A sheet of AgNCO in P21/m (3 layers) was studied in r2SCAN+D3(BJ), where its mean NN distance equals 1.415 Å, its height difference Δz between the highest and lowest atoms equals 18.08 Å and its mean interlayer d-spacing equals 5.606 Å. Within r2SCAN, the (100) face of ThAu2Si2 in #139 (thickness t = 4.3 Å) is found to have a mean NN distance of 2.613 Å, a geometric slab thickness excluding atomic radii of 2.518 Å and a smallest interatomic separation of 2.501 Å. The (11-20) face of InB3N4 in #156 (thickness t = 5.5 Å) was studied in HSE06 (remark: doubtful: the cells may differ in a second way, such as a distortion that only some of them made, so their differences needn't come from the stated change), where its mean NN distance equals 1.509 Å and its geometric slab thickness excluding atomic radii equals 5.531 Å. Within r2SCAN, the (010) face of CoPS in #14 (thickness t = 10.7 Å) is found to have a mean NN distance of 2.152 Å, a geometric slab thickness excluding atomic radii of 9.532 Å and a smallest interatomic separation of 2.114 Å.